Calculated properties

Crystal; Symmetry; System; Theory; Remark; Result
gaseous Ta(CF3)Cl4; -; name: tetrachloro(trifluoromethyl)tantalum; G0W0@ωB97X-D3(BJ)//ωB97X-D3(BJ); not checked against measurements; "binding energy of occupied level 7 counted down from the HOMO, degenerate levels counted once 13.7 eV; binding energy of occupied level 8 counted down from the HOMO, degenerate levels counted once 13.8 eV; binding energy of occupied level 9 counted down from the HOMO, degenerate levels counted once 14.3 eV; binding energy of occupied level 10 counted down from the HOMO, degenerate levels counted once 14.7 eV; binding energy of occupied level 11 counted down from the HOMO, degenerate levels counted once 15.1 eV; binding energy of occupied level 12 counted down from the HOMO, degenerate levels counted once 15.1 eV"
OH-terminated α-cristobalite SiO2(101), 4.9 single SiOH/nm²; -; "reaction O-SiHCl2* + OH → O-SiHCl(OH)* + Cl (ligand's substitution by a radical; following O-H* + SiHCl3 → O-SiHCl2* + HCl; the grafted Si is bonded to one O of the surface), 1.63 nm² slab cell"; RPBE//r2SCAN+rVV10; not checked against measurements; "net reaction energy including product desorption, from separated reactants to separated products -0.97 eV; pre-desorption reaction energy, from separated reactants to adsorbed products -1.03 eV; desorption energy of the gas-phase product 0.06 eV"
rutile TiO2; P42/mnm; W on Ti's site, net spin 0 μB at charge +2 and 1 μB at charge +1; hybrid DFT (HSE06); "depends on the cell's size; the host also self-traps holes; such values missed their lab check"; PL FWHM (0 K, hole capture, initial charge +1) 0.48 eV
reaction SiH3CH3* → SiH2CH3* + H* on Si-terminated MnP-type RhSi(011) (axes b < a < c) precovered with 4.4 PF3 per nm²; -; simulation cell of 1.58 nm² in the surface plane; rev-vdW-DF2; "this method missed its lab check on clean surfaces' barriers; any barrier to entering the layer is left out"; ETS − E(gas-phase reactant) -0.20 eV